First-principles data

Q: What does r2SCAN+U shifted to the HSE06 gap give for FeCrF6 (R-3)?
A: The direct absorption edge (α = 1 μm⁻¹) is 3.95 eV, the computed absorption threshold measured from the band-gap energy is 0.07 eV, the direct absorption edge (α = 10 μm⁻¹) is 4.05 eV, the absorption coefficient at 589 nm from direct transitions is 0.00 per μm and the photovoltaic efficiency limit of a 0.5 μm film from direct optical transitions is 0.1 %.

Task: estimate the r2SCAN+rVV10 shifted to the HSE06 gap result for C11H7ClN4O (P-1).
Answer: direct absorption edge (α = 1 μm⁻¹) 3.34 eV, computed absorption threshold measured from the band-gap energy 0.04 eV, direct absorption edge (α = 10 μm⁻¹) 3.38 eV, absorption coefficient at 589 nm from direct transitions 0.00 per μm and photovoltaic efficiency limit of a 0.5 μm film from direct optical transitions 2.0 %